Computed values

diamond-cubic Ge in Fd-3m, Ga on Ge's site next to a vacancy of Ge, at the measured lattice, charge 0, spin 1/2, about Cs symmetry, nucleus: Ge with 4 Ge at 2.45 to 2.48 Å, 5.91 Å from the atom with the most spin, mean of 2 alike by PBEsol on HSE06 geometries (remark: sensitive to the k-mesh; rough, as it's sensitive to the k-mesh; the isotropic part lacks core polarization) => a$_{iso}$(⁷³Ge) -11.9 MHz, ⁷³Ge anisotropic hf coupling A$_{aniso}$ (A∥ = A$_{iso}$ + 2A_aniso) -0.82 MHz
rutile germania in P4$_2$/mnm, germanium-site iron, charge -1, spin 5/2, about D2h symmetry, nucleus: Ge with 6 O at 1.83 to 1.92 Å, 3.44 Å from the atom with the most spin, mean of 4 alike by r2SCAN on HSE06 geometries (remark: the isotropic part lacks core polarization) => a$_{iso}$(⁷³Ge) -0.97 MHz, ⁷³Ge anisotropic hf coupling A$_{aniso}$ (A∥ = A$_{iso}$ + 2A_aniso) -0.10 MHz
zinc-blende SiGe in F-43m, Zn on Si's site, an ordered alloy, charge -1, spin 1/2, about Cs symmetry, nucleus: Ge with 4 Si at 2.40 to 2.41 Å, 3.89 Å from the atom with the most spin by DFT-HSE06 (remark: probably depends on the cell's size; the isotropic part lacks core polarization) => a$_{iso}$(⁷³Ge) -3.71 MHz, ⁷³Ge anisotropic hf coupling A$_{aniso}$ (A∥ = A$_{iso}$ + 2A_aniso) -2.00 MHz